r²SCAN+rVV10 run on Rb2TeBr4 (space group P4/mmm) finished: computed band gap = 1.28 eV
r2SCAN run on Sn2CaF6 (space group Pnnm) finished: computed band gap = 4.28 eV